Simulation summary

| compound | symmetry | functional | result |
|---|---|---|---|
| K2PtBr6 (potassium hexabromoplatinate(IV)) | C2/m, monoclinic | r²SCAN+rVV10 | mean atoms-in-molecules (AIM) charge on K 0.87 e; mean atoms-in-molecules (AIM) charge on Pt 0.66 e; mean atoms-in-molecules (AIM) charge on Br -0.40 e |
| Co5SbO8 | C2/c, monoclinic | r²SCAN+U | mean atoms-in-molecules (AIM) charge on Co 1.45 e; mean atoms-in-molecules (AIM) charge on Sb 3.01 e; mean atoms-in-molecules (AIM) charge on O -1.28 e |
| V12WAl3 | Pmmm | DFT (r2SCAN) | mean atoms-in-molecules (AIM) charge on V 0.24 e; mean atoms-in-molecules (AIM) charge on W -1.72 e; mean atoms-in-molecules (AIM) charge on Al -0.39 e |
| RuTaO4 | I41md | DFT (r2SCAN) | mean atoms-in-molecules (AIM) charge on Ru 1.62 e; mean atoms-in-molecules (AIM) charge on Ta 2.98 e; mean atoms-in-molecules (AIM) charge on O -1.15 e |
| Cu2MnTe2 | F-43m | DFT (r2SCAN) | mean atoms-in-molecules (AIM) charge on Cu 0.12 e; mean atoms-in-molecules (AIM) charge on Mn 0.97 e; mean atoms-in-molecules (AIM) charge on Te -0.60 e |
| Cu7Y2 | R-3m, rhombohedral | DFT (r2SCAN) | mean atoms-in-molecules (AIM) charge on Y 1.62 e; mean atoms-in-molecules (AIM) charge on Cu -0.46 e |
| Sn3GaRh4La2 | P-4m2, tetragonal | DFT (r2SCAN) | mean atoms-in-molecules (AIM) charge on La 1.61 e; mean atoms-in-molecules (AIM) charge on Rh -1.00 e; mean atoms-in-molecules (AIM) charge on Ga 0.18 e; mean atoms-in-molecules (AIM) charge on Sn 0.20 e |
| La3Pd3Zn | Cmcm | DFT (r2SCAN) | mean atoms-in-molecules (AIM) charge on La 1.32 e; mean atoms-in-molecules (AIM) charge on Pd -1.24 e; mean atoms-in-molecules (AIM) charge on Zn -0.24 e |